r2SCAN predicts that Cs$_{3}$LiNi$_{2}$O$_{4}$ (I4/mmm) has a computed least direct gap of 2.12 eV.
HSE06 gives LaBiF6 (Pm) a net magnetic moment of 0.00 μB per atom.
r²SCAN+U predicts that Fe$_{2}$VO$_{5}$ (C2/c) has a lead of parallel spins over the best other order of -71 meV per magnetic atom.
HSEsol gives wurtz-kesterite Li$_{2}$ZnSnSe$_{4}$ a computed least direct gap of 2.59 eV, a density of 4.40 g/cm³ and an energy above competing phases of -16 meV/atom. Experimentally, Li2ZnSnSe4 (Pc) has a band gap of 2.0 eV (monoclinic) and a density of 4.362 g/cm³ (monoclinic, calculated from X-ray cell).
r²SCAN+D4 gives As2O2Cl6 (P21/c) a lattice energy of 86.4 kJ/mol.
r2SCAN predicts that NaCoSi2O6 (P43212) has a net magnetic moment of 0.00 μB per atom.
r2SCAN predicts that Zr$_{3}$Be$_{4}$Te (P$\bar{6}$m2) has a density of 5.57 g/cm³, a cohesive energy of 4.75 eV/atom and a states at Fermi level of 0.344 per eV per atom.
r2SCAN gives Fe(OH)3 (P63) a largest atomic moment of 3.91 μB, a magnetisation of 0.00 T and a lead of parallel spins over the best other order of -201 meV per magnetic atom.
r²SCAN+U predicts that Li$_{2}$Mn$_{3}$F$_{12}$ (R$\bar{3}$) (element: Li) has a computed band gap with all the Li removed of 1.66 eV.
r2SCAN predicts that K$_{2}$TaBr$_{6}$ (I4/mmm) has a net magnetic moment of 0.00 μB per atom.
PBE gives TiTaO$_{4}$ (Cmmm) a formation energy of -2.84 eV per atom.
r2SCAN gives Tl$_{2}$TiO$_{3}$ (Pnma) an electronic permittivity by r2SCAN of 5.13.
r²SCAN+U predicts that AgFe2F3 (C2) has a largest atomic moment of 3.34 μB, a magnetisation of 0.00 T and a lead of parallel spins over the best other order of -16 meV per magnetic atom.
HSE06 gives CsNaH$_{2}$ (Cmce) a computed least direct gap of 3.87 eV.
HSE06 gives Sc$_{2}$Sn$_{3}$I$_{8}$Br$_{4}$ (P2) a computed least direct gap of 2.76 eV.
HSE06 predicts that K$_{2}$LiRhCl$_{6}$ (Fm$\bar{3}$m) has a computed least direct gap of 2.89 eV.
r2SCAN predicts that Li2CaNi9 (R-3m) has a net magnetic moment of 0.40 μB per atom.
r2SCAN gives CaWO$_{4}$ (P2/c) a computed band gap of 3.86 eV.
r2SCAN predicts that Mg$_{4}$NiRh (I422) has a volume of 17.6 Å³ per atom.
PBEsol+DMFT at 600 K, paramagnetic predicts that monoclinic Li$_{2}$FeSiO$_{4}$ (P2$_{1}$/c) has a largest instantaneous local moment along one axis by DMFT of 3.88 μB, a paramagnet's largest lasting local moment along one axis by DMFT of 3.9 μB and a gap of the paramagnet by DMFT of 3.7 eV.
r2SCAN predicts that TiPtGa (P6$_{3}$/mmc) has a formation energy of -0.89 eV per atom.
r2SCAN gives ZrFeBe2 (R-3m) a density of 5.44 g/cm³, an energy above competing phases of 115 meV/atom, a cohesive energy of 4.61 eV/atom and a states at Fermi level of 0.50 per eV per atom.
r2SCAN gives La2MnAs2Se (Pmmn) a density of 5.79 g/cm³ and a cohesive energy of 4.80 eV/atom.
r²SCAN+rVV10 gives TlTi$_{2}$SbO$_{6}$ (R3) a formation energy of -2.50 eV per atom.
r2SCAN gives LaCrGe$_{3}$ (P6$_{3}$/mmc) a density of 6.85 g/cm³, an energy above competing phases of 3 meV/atom, a cohesive energy of 4.31 eV/atom and a states at Fermi level of 0.27 per eV per atom.
r2SCAN gives LuAgIn (P$\bar{6}$2m) a volume of 22.0 Å³ per atom.
r2SCAN gives EuIr$_{2}$Si$_{2}$ (P4/nmm) a density of 11.49 g/cm³, an energy above competing phases of 56 meV/atom, a cohesive energy of 6.15 eV/atom and a states at Fermi level of 0.71 per eV per atom.
r2SCAN predicts that BaPd$_{2}$SnAs (I4/mmm) has a top edge of the filled d states of -1.52 eV.
r²SCAN+U gives KGaO$_{2}$ (I$\bar{4}$2d) a net magnetic moment of 0.00 μB per atom.
r2SCAN gives PaCo$_{2}$Ge$_{2}$ (I4/mmm) a net magnetic moment of 0.23 μB per atom.
r2SCAN gives Ba$_{2}$CrWO$_{6}$ (I4/mmm) a net magnetic moment of 0.00 μB per atom.
r²SCAN+rVV10 gives K$_{3}$SnSb$_{3}$ (Cm) a density of 3.83 g/cm³, an energy above competing phases of 14 meV/atom and a cohesive energy of 2.58 eV/atom.